First-principles data

monoclinic KNiSbBr₂Cl₄ [C2, monoclinic] by SCAN+rVV10 -> magnetic moment per atom 0.22 μ_B/atom
SnSi3 [P3m1] by r2SCAN -> D(E) averaged from about 0.4 eV below to about 0.4 eV above E_F 0.091 states/eV per atom
C6H18Cl4P2Si [P21/c], at 1 GPa by r2SCAN+D3(BJ) (remark: doubtful) -> conduction-band effective mass 2.46 m_0
trigonal ordered PbSe₀.₅Te₀.₅ [P-3m1, trigonal] by PET-OMAD-S (machine-learned potential) -> E_f -0.29 eV per atom
cubic LiZrPdGa [P-43m, cubic] by WC (remark: doubtful: it includes the strain energy of another functional's geometry) -> E_f -0.52 eV per atom
rhombohedral La₂ScAlO₆ [R-3, rhombohedral] by r2SCAN -> unit-cell edge length a 5.577 Å, cell length c 13.45 Å, density ρ 6.128 g/cc, average nearest-neighbor distance 2.031 Å
tetragonal NdYIn₂Al₄ [P4/mmm, tetragonal] by PBEsol -> E_f -0.42 eV per atom
VSiC2 [P3m1] by PBEsol -> volume 10.8 Å³/atom